Calculated properties

Q: What does HSE give for V(Te)[0] (site 7 of 8) in monoclinic Ge2BiSb3Te8 (Cm, no. 8) (supercell size: 42 atoms, reference: pure elements) (remark: doubtful: it includes the strain energy of another functional's geometry)?
A: The ΔE_f is 1.42 eV.

Q: What does r²SCAN give for Co(Sb)[0] (next to 1 Au, 1 Co and 2 Sb) in rhombohedral Co3AuSb12 (R-3, no. 148) (supercell of 32 atoms)?
A: The mean density of states in a window of roughly ±0.4 eV centred on E_F is 0.301 states/eV per atom, the spin polarization around the Fermi energy is 9.75 %, the net spin magnetic moment per cell is 3.228 Bohr magnetons and the largest on-site spin moment is 2.121 Bohr magnetons.

Q: What does MS-PBEl give for Lu(Mn) in Heusler MnFe2Si (1 in every 8 substituted) (remark: doubtful: it includes the strain energy of another functional's geometry)?
A: The substitution energy is 0.28 eV.

Q: What does MS0 give for PrTeCl (P4/nmm)?
A: The E_f is -2.13 eV/atom.